Computed values

fcc Ca [Fm-3m], (110) surface, 9.6 Å film by DFT-PBEsol -> workfunction 2.87 eV [measured: Ca (Fm-3m): work function = 2.9 eV (photoelectric, photocathode table)]
L1₂-ordered AgPt₃(111) surface, 6.8 Å slab by DFT-PBEsol -> workfunction 5.54 eV
LiFeAs [P4/nmm], (100) surface, 3.7 Å film by DFT-PBE (remark: doubtful) -> workfunction 4.23 eV
D023 TiAl₃(100) surface, 9.7 Å slab by DFT-PBE -> workfunction 4.35 eV
V₃GeN(110) surface [#63], 8.6 Å slab by DFT-PBEsol -> workfunction 3.86 eV
WMo₂, (001) surface slab, ~13 Å slab cut parallel to {110} of the cubic parent structure, with Ru occupying the outermost Mo sites by DFT (LDA) -> workfunction 5.03 eV
Fe₅CoNi₄(110) surface [#10], 8.5 Å slab by DFT-PBEsol -> workfunction 4.60 eV
NiCu2, (111) film, about 13 Å thick, with Pt for the outermost Cu by RPBE -> workfunction 5.09 eV
ScNbB₂(100) surface [#31], 7.9 Å slab by DFT-PBE -> workfunction 3.50 eV
VSnS₄ [#10], ultrathin sheet, 1-layer slab by DFT (LDA) -> workfunction 6.06 eV
TiIrO4 [Cmmm], (010) surface, 12.9 Å film by DFT-PBE -> workfunction 5.91 eV
PdNi₃GeSi(010) surface [#11], 5.6 Å slab by DFT (LDA) -> workfunction 4.90 eV
NbW₂S₅Se [#8], ultrathin sheet, 1-layer slab by PBE+D3(BJ) (remark: doubtful) -> workfunction 5.72 eV
Fe₃CoNi₂(010) surface [#12], 5.4 Å slab by DFT-PBEsol -> workfunction 4.51 eV
B20 MnSi [P213], (001) surface, 9.1 Å film by DFT (LDA) -> workfunction 4.29 eV
W, (110) surface slab, roughly 11 Å in thickness, outermost W sites occupied by Nb by DFT-PBE -> workfunction 4.57 eV